Compound & Space group & Case & Method & Mean distance to the nearest neighbour [Å] & Mean distance from the Ni site to its 7 nearest neighbours [Å] \\
\hline
Ni2In2Sb & P-3m1 & on the lattice of Au2In2Sb & DFT-r2SCAN & 2.525 & 2.578 \\